r2SCAN on r2SCAN+rVV10 geometries gives a free-standing (111) film of 8 cation layers cut from non-polar orthorhombic (Pbcn) ZrO2 (indexed on a 5.0 × 5.6 × 5.2 Å cell, bare) (remark: not checked against measurements) an E<sub>rel</sub> of the parent crystal (reference: bulk monoclinic P21/c) of 125.9 meV per cation.